Calculated properties

CdSnSe2 in P4/mmm by SCAN (remark: doubtful: it includes the strain energy of another functional's geometry) => energy of formation -0.4 eV/atom
GaInPt₁₀ in #12 by DFT (PBEsol) => energy of formation -0.3 eV/atom
GaHf₃Ir₆Zn₂ in #71 by r²SCAN+rVV10 (remark: doubtful: it includes the strain energy of another functional's geometry) => energy of formation -0.9 eV/atom
MoPtZn in #99 by AM05 => energy of formation -0.2 eV/atom
I₄PbRb₂ in #12 by MACE-MPA-0 (machine-learned potential) => energy of formation -1.3 eV/atom
AgCd2AlS4 in I-42m by DFT (r2SCAN) => energy of formation -0.9 eV/atom
CoCu₄Ni in #123 by r²SCAN+rVV10 => energy of formation 0.1 eV/atom
Ba₂GeSnZn₂ in #187 by DFT (PBEsol) => energy of formation -0.5 eV/atom